Simulation summary

We ran RPBE//r2SCAN+rVV10 on the ligand transfer F* + AlCl(CH3)2 → Cl* + AlF(CH3)2, which hands Cl to a top Si atom (originally bonded to 3 O and 1 F) on non-crystalline SiO$_2$ with 4.1 F atoms per square nanometre (1.45 nm² cell) (remark: not checked against measurements; one patch of a glass that a learned potential made) and found that its E$_{ads}$ of the reactant prior to reaction (more negative = stronger binding) is 0.12 eV and its ΔE (separated reactants → separated products) is 0.31 eV. We ran r2SCAN+rVV10 on the reaction SiCl4(g) → SiCl3* + Cl* (dissociative adsorption; the two halves go to the two atoms of one dimer) at whichever two nearby dimer atoms give the lowest path (bare Si and bare Si) on clean Si(001)-2×1 (2.36 nm² cell) (remark: not checked against measurements) and found that its adsorption energy before reaction, E(adsorbed) − E(separated) is -0.41 eV and its energy of the product relative to the separated reactants is -2.57 eV.